Computed values

formula, symmetry, case, method, remark, net magnetic moment [μB per atom]
HfNb2VN4(11-20), P3m1, t_film = 7.4 Å, r2SCAN meta-GGA, doubtful, 0.2
VSn2Se6, C2/m, "isolated sheet, 1-layer-thick film", rev-vdW-DF2, -, 0.1
TiVPt6, P4/mmm, -, r2SCAN meta-GGA, -, 0.2
MnNiSe2S2, Cm, -, r2SCAN+rVV10, -, 0.4
CuTa2O6 (copper(II) tantalate), P-1, "(001)-oriented surface, t_film = 5.9 Å", r2SCAN+D3(BJ)-ATM, not the ground state, 0.1
U2Co2Al(100), P4/mbm, t_film = 14.0 Å, GAM, doubtful, 0.7
Cr2Rh2C, -, "(10-11) film, about 9 Å thick (on the ordered crystal's own axes), with Fe for the outermost Cr", r2SCAN meta-GGA, doubtful, 0.4
Cr2Rh5(001), C2/c, t_film = 16.9 Å, DFT (PBEsol), -, 0.1
In2FeCo9N3, P-3m1, -, DFT (PBEsol), -, 0.8
CuV2F12, P-1, "isolated sheet, 2-layer slab", DFT-LDA, -, 0.1
KCrS2, P-3m1, "(11-20) surface, 7.2 Å film", r2SCAN meta-GGA, -, 0.8
SmCu2Sn2, P4/nmm, -, HSE06 hybrid DFT, -, 1.2
ScCrAs2(11-20), R-3m, t_film = 5.6 Å, r2SCAN meta-GGA, -, 0.8
Sr2MnTeO6, I4/m, "(100) surface, 5.6 Å film", r2SCAN meta-GGA, not the ground state, 0.3
Fe5Ir, P4/mmm, -, optB88-vdW, -, 2.2
DyNiSb2, P4/nmm, -, HSE06 hybrid DFT, -, 1.3